compound & space group & system & functional & remark & result \\
\hline
the aqueous cleavage of the Si-Si bond of Si(OH)-Si across the dimer of a nine-atom cage cut from Si(100) and capped with H (a cluster model of silicon) by F⁻ & - & 3 further explicit waters, etchant at 1 mol/L, associative path & ωB97M-V/SMD//B3LYP-D4 & this method missed its lab check & ΔG$_{RC}$ relative to isolated reactants (T = 25 °C) 19.1 kJ mol⁻¹; Gibbs free energy of the first transition state (Si-F bond formation) relative to the separated reactants at 25 °C 72.9 kJ mol⁻¹; Gibbs energy change from the separated reactants to the first intermediate (adduct) at 25 °C 25.5 kJ mol⁻¹; G$_{rel}$ of the second TS (Si–Si bond rupture, 25 °C, zero at the isolated reactants) 31.4 kJ mol⁻¹; G$_{rel}$ of intermediate 2 after bond scission and attachment of a new group to the center (25 °C, reference: separated reactants) 18.7 kJ mol⁻¹; G$_{rel}$ of the 3rd TS (H transfer, T = 25 °C, zero at separated reactants) 36.3 kJ mol⁻¹ \\
elementary step cyclo[CCHCHCHCH]* → cyclo[CCCHCHCH]* + H* on the Al/Rh-terminated RhAl(110) surface & - & - & rev-vdW-DF2 & - & transition-state C–H bond length for the bond being broken 1.59 Å; magnitude of the imaginary frequency at the transition state in the rigid-slab approximation 768 cm-1; transition-state net Bader charge of the adsorbate -1.29 e; E$_{ZPE}$(TS) − E$_{ZPE}$(IS) -0.14 eV \\
amorphous Ga-Zn-O with Ga:Zn = 1:5 & - & O atom (bonded to 1 Ga and 3 Zn; 3.15 Å from the defect) at interstitial H (charge +1; as a hydroxyl; nearest metals Zn at 2.4 Å, Zn at 2.4 Å, Zn at 2.6 Å, Zn at 2.8 Å and Zn at 2.8 Å) & r2SCAN meta-GGA & not checked against measurements; a learned potential made the glass; includes a lasting rearrangement of the glass; without the cell's charged background, about 0.2 eV higher per unit of positive charge; with the core hole its sign may differ & O 1s BE shift (initial state only) vs. mean O BE of the defect-free film 0.66 eV; initial-state chemical shift of the O 1s XPS binding energy from the same atom's defect-free value 0.40 eV \\
diamond cubic Si & Fd-3m & B on Si's site next to interstitial Ni, net spin 1 μB at charge 0 and 0 μB at charge -1 & HISS & from an extrapolated curve; such barriers missed their lab check, and real ones can be far lower & hole capture barrier E$_b$ (classical, CCD, initial charge state q = -1) 0.87 eV \\
an adatom of Ti on free-standing monolayer 2H-MoTe2 & - & - & HSE06 hybrid DFT & the same atoms are lower as another defect; the spin is unsure; may be a broken-symmetry spin state; such sites, shapes and spins missed their lab check & net spin magnetic moment (q = 0) 4 μ_B \\
Ta & Im-3m & averaged over orientations, single crystal with fully diffuse surfaces & r2SCAN + a Boltzmann size-effect model & - & ρ$_{film}$ (5 nm, 295 K) 18.1 μΩ·cm; ρ$_{film}$ (10 nm, 295 K) 15.9 μΩ·cm; ρ$_{film}$ (20 nm, 295 K) 14.9 μΩ·cm; ρ$_{film}$ (50 nm, 295 K) 14.3 μΩ·cm \\
Mg$_2$Ni$_3$Si & R$\bar{3}$m, no. 166 & - & DFT (PBEsol) & not checked against measurements & aa component of the squared intraband plasma frequency, (ħω_p,aa)² 6.34 eV²; cc component of the squared intraband plasma frequency, (ħω_p,cc)² 24.5 eV² \\
the gas-phase dissociative electron attachment e⁻ + Ge(NMe2)3 → Ge(NMe2)2⁻ + NMe2 & - & - & B2GP-PLYP-D3(BJ)//ωB97X-D3(BJ) & not checked against measurements & thermochemical threshold at 0 K 1.08 eV \\
am-SiO$_2$ with a surface OH concentration of 4.1 per nm² & - & C atom (in C4H11OSi; bonded to 3 H and Si; one of 2 alike) of the adsorbed product of the step O-H* + SiMe3(OEt) → O-SiMe2(OEt)* + CH4, coverage 0.69 per nm² & PBEsol ΔSCF on r2SCAN+rVV10 geometries & not checked against measurements; one small patch, and a learned potential made the glass; the surface is metastable, as it has a lower form; the product may have lower forms & core-level C 1s binding-energy shift (relative to C bonded to 3 H and Si in gaseous SiMe3(OEt)) 0.03 eV \\
bare (100) face of TiN & - & reaction [C2H6N]* + Mo(PhEt)2 → [C2H6N]Mo(PhEt)* + PhEt (Mo(PhEt)2 = bis(ethylbenzene)molybdenum) at a full inhibitor layer of bis(dimethylamino)dimethylsilane (bound by SiMe2(NMe2)2 → SiC4H12N* + C2H6N*; 1.1 per nm²), less one molecule per cell,, 1.78 nm² cell, gas at 10 Pa & transition-state theory on rev-vdW-DF2//r2SCAN+rVV10 & not checked against measurements; a structure isn't fully relaxed; from a constrained structure, not a true saddle; its electronic state is in doubt; the separated products may be too high; the true top may be higher; with estimated vibrations & common logarithm of the net per-site reaction rate in s⁻¹ at 150 °C, competition from other reactions ignored -18.8; common logarithm of the net per-site reaction rate in s⁻¹ at 250 °C, competition from other reactions ignored -15.6; common logarithm of the net per-site reaction rate in s⁻¹ at 350 °C, competition from other reactions ignored -13.4 \\
amorphous TiO$_2$ film surface with an areal OH density of 4.1/nm² & - & reaction Ru(tmm)(CO)3 → Ru(tmm)(CO)2* + CO (Ru(tmm)(CO)3 = tricarbonyl(trimethylenemethane)ruthenium) at a full inhibitor layer of aniline (bound by aniline + OH* → C6H6N* + H2O; 2.7 per nm²), less one molecule per cell,, 1.46 nm² cell, gas at 10 Pa & transition-state theory on HSE06-D3(BJ)//r2SCAN+rVV10 & not checked against measurements; an unconfirmed saddle; one patch of a glass that a learned potential made; with estimated vibrations & common logarithm of the net per-site reaction rate in s⁻¹ at 150 °C, competition from other reactions ignored -10.4; common logarithm of the net per-site reaction rate in s⁻¹ at 250 °C, competition from other reactions ignored -8.6; common logarithm of the net per-site reaction rate in s⁻¹ at 350 °C, competition from other reactions ignored -7.3 \\
an isolated pair of neutral Ne and Tc atoms & - & lowest electronic state found & scalar-relativistic r2SCAN & - & E(next) − E(lowest) for the electron configurations found at R = 0.2 Å 0.38 eV; E(next) − E(lowest) for the electron configurations found at R = 0.3 Å 0.86 eV; E(next) − E(lowest) for the electron configurations found at R = 0.35 Å 0.92 eV; E(next) − E(lowest) for the electron configurations found at R = 0.6 Å 0.20 eV; E(next) − E(lowest) for the electron configurations found at R = 0.7 Å 0.50 eV; E(next) − E(lowest) for the electron configurations found at R = 0.8 Å 0.71 eV \\
Os2Al3 & I4/mmm & jump of one host Al atom into a neighboring Al vacancy, 2.68 Å jump with fractional vector -0.5, -0.5, 0.11, from the 4e Al site to an equivalent one & DFT (PBEsol) & not checked against measurements & migration energy E$_m$ 0.90 eV \\
WSi2 & I4/mmm & interstitial Co & r2SCAN meta-GGA & not checked against measurements; may not be converged with the cell's size; the lone guest isn't fully relaxed & impurity formation energy of Co with μ_Co = E$_{bulk}$(Co) 2.25 eV \\
bare Ru(0001) slab & - & reaction Hf(NEtMe)4 → C12H31HfN4* + H* (by C-H scission; Hf(NEtMe)4 = tetrakis(ethylmethylamido)hafnium) at a full inhibitor layer of ethanol (bound by EtOH → C2H5O* + ½ H2; 5.7 per nm²), less one molecule per cell,, 1.57 nm² cell, gas at 10 Pa & transition-state theory on r2SCAN+rVV10 & not checked against measurements; assumes that the H is carried off; with estimated vibrations & common logarithm of the net per-site reaction rate in s⁻¹ at 150 °C, competition from other reactions ignored -7.1; common logarithm of the net per-site reaction rate in s⁻¹ at 250 °C, competition from other reactions ignored -7.1; common logarithm of the net per-site reaction rate in s⁻¹ at 350 °C, competition from other reactions ignored -7.0 \\
B1 TiC & - & - & RPBE & not checked against measurements & Fermi surface area (both spin channels included) 13.0 Å⁻²; v$_F$ (Fermi-surface average) 6.21 ×10⁵ m/s; N(E$_F$) 0.145 states/(eV atom) \\
O vacancy in a stack of orthorhombic Hf0.5Zr0.5O2 between W(001) electrodes & - & 6.8 Å from the electrode's outer plane at interface 1, in the orthorhombic Hf0.5Zr0.5O2, at a site bonded to 2 Hf + 1 Zr, 7.5×10¹³ per cm² & r2SCAN meta-GGA & one site in one model; another charge is nearly as low & charge state of the defect when the electrode sets the Fermi level 0.00 e; electron transfer to the electrode from the defect (QTAIM/Bader), number of electrons 0.01; shortest distance d(Hf–Zr) across the vacancy site 3.52 Å \\
freestanding (101)-oriented HfO$_2$ thin film 6 cation layers thick, cut from the ferroelectric orthorhombic Pca2_1 phase & - & polar axis c, with 3 H2O taken up on each face and 1 × (H⁺ taken off on the positive face and H⁺ added on the negative face) per 36 Å² cell & r2SCAN+rVV10 & not checked against measurements & ⟨q$_{Bader}$⟩ of cations in cation layer 1 (numbered from the surface that P points to) 2.65 e; ⟨q$_{Bader}$⟩ of cations in cation layer 2 (numbered from the surface that P points to) 2.67 e; ⟨q$_{Bader}$⟩ of cations in cation layer 3 (numbered from the surface that P points to) 2.66 e; ⟨q$_{Bader}$⟩ of cations in cation layer 4 (numbered from the surface that P points to) 2.66 e; ⟨q$_{Bader}$⟩ of cations in cation layer 5 (numbered from the surface that P points to) 2.67 e; ⟨q$_{Bader}$⟩ of cations in cation layer 6 (numbered from the surface that P points to) 2.66 e \\
free pair of neutral nickel and cesium atoms & - & lowest electronic state found, relative to the separate atoms & scalar-relativistic Hartree-Fock & not checked against measurements & interatomic potential energy U(r) at r = 0.3 Å 9321.0 eV; interatomic potential energy U(r) at r = 0.35 Å 6266.4 eV; interatomic potential energy U(r) at r = 0.4 Å 4405.8 eV; interatomic potential energy U(r) at r = 0.45 Å 3117.6 eV; interatomic potential energy U(r) at r = 0.5 Å 2224.2 eV; interatomic potential energy U(r) at r = 0.6 Å 1217.2 eV \\
Re grown pseudomorphically on Cu(110) & - & - & rev-vdW-DF2 & the same calculation in r2SCAN+rVV10 missed its lab check on wetting & incremental formation energy per atom of layer 1 vs. unstrained bulk metal (negative values indicate wetting) 2.17 eV; ΔE per atom for adding monolayer 2 from unstrained bulk metal -0.24 eV; ΔE per atom for adding monolayer 3 from unstrained bulk metal 0.71 eV; change in surface energy on adding the first monolayer, relative to the bulk metal 3.78 J/m²; monolayer binding energy per adatom, relative to atoms in vacuum, for the first ML (> 0 if bound) 5.91 eV; first-monolayer subsurface energy relative to the surface overlayer, per atom (negative if burial is favoured) -0.91 eV \\
unimolecular gas-phase decomposition of ZrO(OH)$_2$ to ZrO(OH) + OH & - & - & ωB97M-V//ωB97X-D3(BJ) & not checked against measurements & bond dissociation energy at 0 K 5.31 eV \\
Ge & - & substitutional Hf atom ($\mathrm{Hf_{Ge}}$) & r2SCAN meta-GGA & - & Bader charge of the Hf atom in charge state 0 1.60 e; Bader charge of the Hf atom in charge state -1 1.48 e \\
the gas-phase dissociative electron attachment e⁻ + PhEt → C8H9 (SMILES C[CH]c1ccccc1) + H⁻ & - & parent molecule: ethylbenzene & B2GP-PLYP-D3(BJ)//ωB97X-D3(BJ) & not checked against measurements; spin-contaminated & thermochemical threshold at 0 K 3.26 eV \\
one Co atom on free-standing nanoporous graphene with a H-terminated one-ring pore (6 C atoms removed, 6 rim atoms each bonded to one H) & - & - & RPBE on r2SCAN+rVV10 geometries & the same calculation in r2SCAN+rVV10 missed its lab check & E$_{bind}$ at the most favourable binding site, free-atom reference, positive when bound 0.66 eV; transition-state energy relative to the isolated atom, for passage through the sheet 0.14 eV; ΔE$_{min}$ (ref. adatom on pristine sheet) -0.52 eV; energy of the penetration transition state referenced to the adatom on the pristine sheet 0.28 eV \\